* the reaction CO* → C* + O* on Hf/N-terminated HfN(100): rev-vdW-DF2 (remark: the barrier may be too low, as DFT didn't follow the whole path) d<sub>TS</sub>(C-O), breaking bond 2.00 Å, magnitude of the TS imaginary frequency with the slab atoms held fixed 241 cm-1, q<sub>ads</sub>(TS), net Bader charge -1.35 e, zero-point energy contribution to the forward activation barrier -0.04 eV
* the reaction CCHCHC(O)CCHCHC* → CCHCHCCCHCHC* + O* on Pt(111): rev-vdW-DF2 d<sub>TS</sub>(C-O), breaking bond 2.02 Å, magnitude of the TS imaginary frequency with the slab atoms held fixed 304 cm-1, q<sub>ads</sub>(TS), net Bader charge -0.82 e, zero-point energy contribution to the forward activation barrier -0.02 eV
* breakup of surface-bound HCOOH into adsorbed HCO and OH fragments on the (211) face of iridium already carrying 1.8 CH<sub>2</sub>CHCH<sub>2</sub> per square nanometer, lateral cell area: 1.09 nm²: rev-vdW-DF2 d<sub>TS</sub>(C-O), breaking bond 1.85 Å, magnitude of the TS imaginary frequency with the slab atoms held fixed 280 cm-1, q<sub>ads</sub>(TS), net Bader charge -0.66 e, zero-point energy contribution to the forward activation barrier -0.03 eV
* reaction HCOOH* → HCO* + OH* on Rh(111) precovered with 1.9 (MeCp) per nm², lateral cell area: 1.57 nm²: rev-vdW-DF2 d<sub>TS</sub>(C-O), breaking bond 1.99 Å, magnitude of the TS imaginary frequency with the slab atoms held fixed 238 cm-1, q<sub>ads</sub>(TS), net Bader charge -0.66 e, zero-point energy contribution to the forward activation barrier -0.04 eV